DFT results

- amorphous InGaZnO4 with a low mass density of 5.24 g cm⁻³, O atom (bonded to 2 Ga and 1 Zn; 2.63 Å from the defect) at an O vacancy holding one H (charge -1; as H on metal; the missing O was bonded to 2 Ga and 1 Zn; nearest metals Ga at 1.8 Å, Ga at 1.9 Å, Zn at 2.4 Å, Zn at 3.1 Å and Zn at 3.3 Å): r²SCAN (remark: not checked against measurements; a learned potential made the glass; metals trap two of the electrons, and in HSE06 such forms are almost never as stable as charge +1; without the cell's charged background, about 0.2 eV higher per unit of positive charge; with the core hole its sign may differ) initial-state O 1s binding-energy shift (relative to its element's mean in the defect-free film) 0.36 eV, initial-state O 1s binding-energy shift (relative to the same atom without the defect) 0.47 eV